With r²SCAN, we obtain for LiCuAg3Zn4 (Imm2) a mean nearest-neighbour (NN) distance of copper for a coordination number of 12 of 2.738 Å.
With GGA-PBEsol, we obtain for TiAl<sub>3</sub>Cu (Cm) a mean nearest-neighbour (NN) distance of copper for a coordination number of 12 of 2.763 Å and a mean nearest-neighbour (NN) distance of aluminum for a coordination number of 12 of 2.764 Å.
With r²SCAN, we obtain for RhPt<sub>2</sub>Cu<sub>2</sub>Ni<sub>3</sub> (C2/m) a mean nearest-neighbour (NN) distance of copper for a coordination number of 12 of 2.600 Å and a mean nearest-neighbour (NN) distance of nickel for a coordination number of 12 of 2.600 Å.
With GGA-PBEsol, we obtain for CoCu<sub>7</sub>Pd (Imm2) a mean nearest-neighbour (NN) distance of copper for a coordination number of 12 of 2.544 Å.
With r²SCAN, we obtain for Ni7Li4Cu (Pm) a mean nearest-neighbour (NN) distance of copper for a coordination number of 12 of 2.530 Å and a mean nearest-neighbour (NN) distance of lithium for a coordination number of 12 of 2.543 Å.
Calculations on Co<sub>2</sub>Ni<sub>4</sub>CuPt<sub>3</sub> (C2) with r²SCAN yield a mean nearest-neighbour (NN) distance of copper for a coordination number of 12 of 2.582 Å and a mean nearest-neighbour (NN) distance of platinum for a coordination number of 12 of 2.605 Å.
With r²SCAN, we obtain for W<sub>2</sub>Ru<sub>2</sub>Cu<sub>3</sub>Ni (Fmmm) a mean nearest-neighbour (NN) distance of copper for a coordination number of 12 of 2.645 Å.
With r²SCAN, we obtain for LaCuAu<sub>2</sub> (Cmcm) a mean nearest-neighbour (NN) distance of copper for a coordination number of 12 of 3.078 Å.
Calculations on Rh<sub>3</sub>Cu<sub>3</sub>Ni<sub>2</sub> (Amm2) with GGA-PBEsol yield a mean nearest-neighbour (NN) distance of copper for a coordination number of 12 of 2.577 Å.
With r²SCAN, we obtain for Cu<sub>3</sub>Ag<sub>6</sub>Pd<sub>3</sub>Sn<sub>4</sub> (Cm) a mean nearest-neighbour (NN) distance of copper for a coordination number of 12 of 2.862 Å and a mean nearest-neighbour (NN) distance of palladium for a coordination number of 12 of 2.891 Å.